We ran PBEsol on selenium on the antimony site in orthorhombic Al₈PAs₆Sb (space group Pmm2) (substituted fraction x = 1/4) and found that its calculated widest gap near the Fermi level is 0.954 eV and its calculated gap between filled and empty levels is 0.000 eV. When In3GaAl4N2P6 (space group Cm) is calculated with GFN1-xTB (tight binding) (remark: doubtful: it includes the strain energy of another functional's geometry), the energy of mixing from In2Al2NP3 and Ga2Al2NP3 in the P3m1 structure is -3.478 meV/atom. We ran r2SCAN on a neutral vacant platinum site in tetragonal PtCrMo₂N (space group P4/mmm) (calculated in a cell of 30 atoms) (remark: doubtful) and found that its density of states within about 0.4 eV of the Fermi level is 0.635 states/eV per atom, its spin polarisation near the Fermi level is -2.76 %, its net spin moment of the cell is 9.508 μB and its largest spin moment on one atom is 2.409 μB. We ran PBE0 on orthorhombic zinc silicon nitride and found that its calculated widest gap near the Fermi level is 5.590 eV and its calculated gap between filled and empty levels is 5.590 eV. We ran PET-MAD-S 1.6 (machine-learned potential) on Sc4AsBi3 (space group Cmmm) and found that its volume is 25.4 Å³ per atom. We ran r2SCAN+SOC on rhombohedral Ti₃HfC₂N₂(11-20) (space group R3m) (7.7 Å thick) (remark: doubtful: it includes the strain energy of another functional's geometry) and found that its surface energy is 3.27 J/m². We ran HISS on a 2D sheet of CaOBr and found that its electron affinity is 3.11 eV. When neutral interstitial phosphorus in monoclinic Al₄Ga₄N₇P (space group Cm) (32-atom supercell, referenced to the pure elements) is calculated with r2SCAN+D3(BJ)-ATM, the defect formation energy is 5.23 eV. We ran r2SCAN on cadmium on the bismuth site in tetragonal Bi₂MnS₄ (space group I4₁/amd) (substituted fraction x = 1/8) (remark: doubtful) and found that its net spin moment of the cell is 0.020 μB and its largest spin moment on one atom is 4.306 μB. When a sheet of MnGeS4 (space group C2/m) (1 layer) is calculated with r2SCAN+rVV10, the calculated band gap is 0.00 eV. When a neutral vacant sodium site in monoclinic ZnNaSO₄F (space group C2/c) (32-atom supercell, referenced to the pure elements) is calculated with PBEsol, the defect formation energy is 5.10 eV. We ran mTASK on trigonal Al₂In₂NP₃(11-20) (space group P3m1) (9.6 Å thick) and found that its electron affinity is 3.56 eV. When silicon on the germanium site (site 7 of 7) in orthorhombic ordered Sn₀.₁₂₅Ge₀.₈₇₅ (space group Imm2) (substituted fraction x = 1/28) is calculated with PBEsol, the density of states within about 0.4 eV of the Fermi level is 0.088 states/eV per atom. When a neutral vacant sulfur site (site 1 of 5) in monoclinic ReMo₃S₅Se₃ (space group Cm) (calculated in a cell of 24 atoms) is calculated with MS-PBEl (remark: doubtful: the cells may differ in a second way, such as a distortion that only some of them made, so their differences needn't come from the stated change), the density of states within about 0.4 eV of the Fermi level is 0.339 states/eV per atom. When monoclinic Sr₂SO₅ (space group C2) is calculated with HSE06, the hole mass (harmonic mean over directions) is 1.687 m_e. When hexagonal Co₃La₃Sb (space group P6₃/m) is calculated with r2SCAN (remark: doubtful: the cells may differ in a second way, such as a distortion that only some of them made, so their differences needn't come from the stated change), the lattice constant a is 9.573 Å and the lattice constant c is 4.370 Å.